Simulation summary

Within r²SCAN shifted to the HSE06 gap, Ca₃In₂P₄ (C2/c, monoclinic) is found to have a refractive index in the long-wavelength limit of 2.88, an optical permittivity ε_opt of 8.30, a refractive index n (λ = 589 nm) of 3.34, a long-wavelength birefringence of 0.090, a Δn(589 nm) of 0.097 and a photon energy at which the direct absorption coefficient reaches 1 μm⁻¹ of 2.23 eV.

Ba₂CoF₆ (Cmce, orthorhombic) was studied in r²SCAN+U shifted to the HSE06 gap, where its refractive index in the long-wavelength limit equals 1.53, its optical permittivity ε_opt equals 2.33, its refractive index n (λ = 589 nm) equals 1.54, its long-wavelength birefringence equals 0.019, its Δn(589 nm) equals 0.020 and its νd equals 82.

Within r²SCAN+rVV10 shifted to the HSE06 gap, CsPaBr6 (R-3m) is found to have a refractive index in the long-wavelength limit of 1.83, an optical permittivity ε_opt of 3.34, a refractive index n (λ = 589 nm) of 1.89, a long-wavelength birefringence of 0.001, a Δn(589 nm) of 0.001 and a νd of 16.

CsCr(SeO₄)₂ (P3̄, trigonal) was studied in r²SCAN shifted to the HSE06 gap, where its refractive index in the long-wavelength limit equals 1.71, its optical permittivity ε_opt equals 2.91, its refractive index n (λ = 589 nm) equals 1.73, its long-wavelength birefringence equals 0.014, its Δn(589 nm) equals 0.016 and its νd equals 46.

CsTlGeBr₂Cl₂ (I4mm, tetragonal) was studied in r²SCAN+rVV10 shifted to the HSE06 gap, where its refractive index in the long-wavelength limit equals 2.17, its optical permittivity ε_opt equals 4.71, its refractive index n (λ = 589 nm) equals 2.53, its long-wavelength birefringence equals 0.071, its Δn(589 nm) equals 0.429 and its photon energy at which the direct absorption coefficient reaches 1 μm⁻¹ equals 2.17 eV.

Within r²SCAN shifted to the HSE06 gap, Cs4TlNp3O12 (Im-3m) is found to have a refractive index in the long-wavelength limit of 2.11, an optical permittivity ε_opt of 4.45, a refractive index n (λ = 589 nm) of 2.20, a photon energy at which the direct absorption coefficient reaches 1 μm⁻¹ of 3.48 eV, a calculated absorption edge offset above Eg of 0.89 eV and a photon energy at which the direct absorption coefficient reaches 10 μm⁻¹ of 3.69 eV.

ScTaRh2Sb2 (Pmn21) was studied in r²SCAN shifted to the HSE06 gap, where its refractive index in the long-wavelength limit equals 3.88, its optical permittivity ε_opt equals 15.0, its refractive index n (λ = 589 nm) equals 5.15, its long-wavelength birefringence equals 0.012, its Δn(589 nm) equals 0.092 and its photon energy at which the direct absorption coefficient reaches 1 μm⁻¹ equals 1.96 eV.

Within r²SCAN shifted to the HSE06 gap, SrPdO3 (P63mc) is found to have a refractive index in the long-wavelength limit of 2.30, an optical permittivity ε_opt of 5.29, a refractive index n (λ = 589 nm) of 2.42, a long-wavelength birefringence of 0.294, a Δn(589 nm) of 0.324 and a νd of 15.

Within r²SCAN shifted to the HSE06 gap + spin-orbit coupling, Ca₃LaBi₃ (P2₁3, cubic) is found to have a refractive index in the long-wavelength limit of 3.81, an optical permittivity ε_opt of 14.5, a refractive index n (λ = 589 nm) of 3.78, a photon energy at which the direct absorption coefficient reaches 1 μm⁻¹ of 0.72 eV, a calculated absorption edge offset above Eg of 0.13 eV and a photon energy at which the direct absorption coefficient reaches 10 μm⁻¹ of 1.30 eV.

CsAuUTe3 (Cmcm) was studied in r²SCAN+rVV10 shifted to the HSE06 gap, where its refractive index in the long-wavelength limit equals 2.80, its optical permittivity ε_opt equals 7.82, its refractive index n (λ = 589 nm) equals 3.31, its long-wavelength birefringence equals 0.416, its Δn(589 nm) equals 0.703 and its photon energy at which the direct absorption coefficient reaches 1 μm⁻¹ equals 1.68 eV.

Within r²SCAN+rVV10 shifted to the HSE06 gap, Y₂NICl₂ (C2/m, monoclinic) is found to have a refractive index in the long-wavelength limit of 2.02, an optical permittivity ε_opt of 4.08, a refractive index n (λ = 589 nm) of 2.09, a long-wavelength birefringence of 0.035, a Δn(589 nm) of 0.036 and a νd of 20.

Within r²SCAN shifted to the HSE06 gap, spinel ZnSc₂S₄ is found to have a refractive index in the long-wavelength limit of 2.54, an optical permittivity ε_opt of 6.45, a refractive index n (λ = 589 nm) of 2.73, a photon energy at which the direct absorption coefficient reaches 1 μm⁻¹ of 2.71 eV, a calculated absorption edge offset above Eg of 1.15 eV and a photon energy at which the direct absorption coefficient reaches 10 μm⁻¹ of 3.43 eV.